Simulation summary

With r²SCAN, we obtain for HfNiRhCu in #47 an average Bader volume of Hf of 12.1 Å^3, an average Bader volume of Ni of 13.2 Å^3, an average Bader volume of Rh of 17.3 Å^3 and an average Bader volume of Cu of 12.6 Å^3.

Calculations on Ag12Zn3Al in P4/mmm with r²SCAN yield an average Bader volume of Ag of 17.6 Å^3, an average Bader volume of Zn of 13.8 Å^3 and an average Bader volume of Al of 11.9 Å^3.

Calculations on Ti2Fe3Si4 in Cmce with r²SCAN yield an average Bader volume of Ti of 9.9 Å^3, an average Bader volume of Fe of 12.7 Å^3 and an average Bader volume of Si of 13.8 Å^3.

With r²SCAN, we obtain for Mg4Cu in #87 an average Bader volume of Mg of 13.3 Å^3 and an average Bader volume of Cu of 43.9 Å^3.

Calculations on RuCuGa2 in Cmme with r²SCAN yield an average Bader volume of Ru of 16.9 Å^3, an average Bader volume of Cu of 12.2 Å^3 and an average Bader volume of Ga of 12.2 Å^3.

Calculations on C11H14O5 in #4 with r2SCAN+rVV10 yield an average Bader volume of C of 9.0 Å^3, an average Bader volume of H of 5.6 Å^3 and an average Bader volume of O of 15.1 Å^3.

With r²SCAN, we obtain for Pt2Cu9Au in #123 an average Bader volume of Pt of 17.7 Å^3, an average Bader volume of Cu of 11.0 Å^3 and an average Bader volume of Au of 17.9 Å^3.

With r2SCAN+U, we obtain for SrCoTeO5 in #15 an average Bader volume of Sr of 17.0 Å^3, an average Bader volume of Co of 11.6 Å^3, an average Bader volume of Te of 8.5 Å^3 and an average Bader volume of O of 14.4 Å^3.

With r2SCAN+rVV10, we obtain for KTlIn2Br4 in #10 an average Bader volume of K of 21.8 Å^3, an average Bader volume of Tl of 32.9 Å^3, an average Bader volume of In of 31.9 Å^3 and an average Bader volume of Br of 41.3 Å^3.

Calculations on Cs3OCl in Pnma with r2SCAN+rVV10 yield an average Bader volume of Cs of 37.0 Å^3, an average Bader volume of O of 19.1 Å^3 and an average Bader volume of Cl of 36.1 Å^3.

With r²SCAN, we obtain for Ti4Nb4Rh in I4/mmm an average Bader volume of Ti of 12.3 Å^3, an average Bader volume of Nb of 19.9 Å^3 and an average Bader volume of Rh of 22.6 Å^3.

With r2SCAN+U, we obtain for double perovskite Ba2MnWO6 in #225 an average Bader volume of Ba of 21.7 Å^3, an average Bader volume of Mn of 9.5 Å^3, an average Bader volume of W of 8.4 Å^3 and an average Bader volume of O of 12.9 Å^3.

With r²SCAN, we obtain for Na2BeGeO4 in #14 an average Bader volume of Na of 8.3 Å^3, an average Bader volume of Be of 1.4 Å^3, an average Bader volume of Ge of 7.9 Å^3 and an average Bader volume of O of 16.3 Å^3.

With r²SCAN, we obtain for Sr4Pd3P in #25 an average Bader volume of Sr of 21.3 Å^3, an average Bader volume of Pd of 33.9 Å^3 and an average Bader volume of P of 31.7 Å^3.

With r²SCAN, we obtain for La12InSi6 in #204 an average Bader volume of La of 29.6 Å^3, an average Bader volume of In of 50.6 Å^3 and an average Bader volume of Si of 29.1 Å^3.

Calculations on CoPdAl2 in P4/mmm with r²SCAN yield an average Bader volume of Co of 18.6 Å^3, an average Bader volume of Pd of 20.9 Å^3 and an average Bader volume of Al of 5.9 Å^3.

With r2SCAN+rVV10, we obtain for SnGeS3 in #14 an average Bader volume of Sn of 25.1 Å^3, an average Bader volume of Ge of 12.7 Å^3 and an average Bader volume of S of 28.2 Å^3.

Calculations on UAl3 in #221 with r²SCAN yield an average Bader volume of U of 23.6 Å^3 and an average Bader volume of Al of 18.4 Å^3.

With r²SCAN, we obtain for Zn2HfF8 in C2/m an average Bader volume of Zn of 8.8 Å^3, an average Bader volume of Hf of 9.8 Å^3 and an average Bader volume of F of 13.9 Å^3.

Calculations on Rb2Tl2PtO6 in #12 with r²SCAN yield an average Bader volume of Rb of 24.3 Å^3, an average Bader volume of Tl of 17.3 Å^3, an average Bader volume of Pt of 12.7 Å^3 and an average Bader volume of O of 14.2 Å^3.

With r²SCAN, we obtain for LaMgNiIn3 in Pmma an average Bader volume of La of 24.6 Å^3, an average Bader volume of Mg of 6.7 Å^3, an average Bader volume of Ni of 20.0 Å^3 and an average Bader volume of In of 27.3 Å^3.

Calculations on FrLiHgPo2 in #67 with r2SCAN+rVV10 yield an average Bader volume of Fr of 45.3 Å^3, an average Bader volume of Li of 4.4 Å^3, an average Bader volume of Hg of 32.5 Å^3 and an average Bader volume of Po of 55.4 Å^3.

With r²SCAN, we obtain for LaScGa in #129 an average Bader volume of La of 28.9 Å^3, an average Bader volume of Sc of 14.1 Å^3 and an average Bader volume of Ga of 37.3 Å^3.

With r2SCAN+rVV10, we obtain for C6H20BGaO in #2 an average Bader volume of Ga of 12.2 Å^3, an average Bader volume of H of 7.6 Å^3, an average Bader volume of B of 3.7 Å^3, an average Bader volume of C of 10.4 Å^3 and an average Bader volume of O of 11.6 Å^3.